According to RPBE//rev-vdW-DF2, CHCHCHCCCHO(ads) → CHCCCHO(ads) + C$_2$H$_2$(ads) on Mo(110) has a forward activation barrier from the adsorbed reactant of 0.51 eV.